A free-standing 2D crystal of W3S4Se2 (space group Cm, #8) (number of layers: 2) was studied in hybrid DFT (HSE06), where its calculated smallest direct gap equals 1.714 eV.

Sn2SiGeO8 (space group Immm, #71) was studied in DFT (LDA), where its static dielectric constant equals 12.7.

HfTiZr2O8 (space group P-42m) was studied in vdW-DF-cx (remark: doubtful: it includes the strain energy of another functional's geometry), where its energy of mixing from HfZrO4 and TiZrO4 in the Pban structure equals -9.796 meV/atom.

Within DFT-PBEsol, an Au(Pd) center in PdPtSi (space group I-4m2, #119) (1 in every 8 substituted) is found to have a density of states within about 0.4 eV of the Fermi level of 0.418 states/eV per atom.